Computed values

Mo2SiP (P4mm)
functional: DFT (PBEsol)
energy of formation: -0.53 eV per atom

HgMg3Te4 (P-43m, no. 215)
functional: DFT-LDA
remark: doubtful: it includes the strain energy of another functional's geometry
energy of formation: -0.65 eV per atom

Pb2GeSiS8 (C2/m)
functional: SCAN+rVV10
remark: doubtful: it includes the strain energy of another functional's geometry
energy of formation: -0.11 eV per atom

Pt2CdSi2 (C2/m, no. 12)
functional: DFT-LDA
remark: doubtful: it includes the strain energy of another functional's geometry
energy of formation: -0.51 eV per atom

LiNaS (P4/nmm, no. 129)
functional: mBEEF
energy of formation: -1.41 eV per atom

Sr5S4Se (C2/m, no. 12)
functional: SevenNet-0 (machine-learned potential)
energy of formation: -2.13 eV per atom

LiBaN (I4mm, no. 107)
functional: RPA@r2SCAN
remark: doubtful: it includes the strain energy of another functional's geometry
energy of formation: 0.02 eV per atom

NiCo2In3 (P4/mmm)
functional: DFT (PBEsol)
energy of formation: 0.03 eV per atom

Sc4AsSb2Bi (P2/m)
functional: PET-MAD-S 1.6 (machine-learned potential)
energy of formation: -1.15 eV per atom

La3GaO (Pm-3m)
functional: r2SCAN meta-GGA
energy of formation: -1.53 eV per atom

ZnMg4O5 (R3m, no. 160)
functional: DFT (PBEsol)
energy of formation: -2.39 eV per atom

ZnHgSeS (Cc, no. 9)
functional: r2SCAN meta-GGA
energy of formation: -0.57 eV per atom